Within r2SCAN, Y6CTe3S2 (space group C2/m, #12) is found to have a nearest neighbours (Y–C) of 2.54 Å, a nearest neighbours (Y–S) of 2.78 Å and a nearest neighbours (Y–Te) of 3.07 Å.
Ti4TaBi2 (space group I4/mcm, #140) was studied in r2SCAN, where its nearest neighbours (Ta–Ta) equals 2.64 Å, its nearest neighbours (Ti–Ta) equals 2.74 Å and its nearest neighbours (Ti–Bi) equals 2.93 Å.
SrSnS2 (space group P4/mmm, #123) was studied in r2SCAN+rVV10, where its nearest neighbours (Sn–S) equals 2.95 Å and its nearest neighbours (Sr–S) equals 2.95 Å.
Within r2SCAN, Cr2Ru5Ir (space group Amm2) is found to have a nearest neighbours (Cr–Ir) of 2.63 Å and a nearest neighbours (Cr–Ru) of 2.63 Å.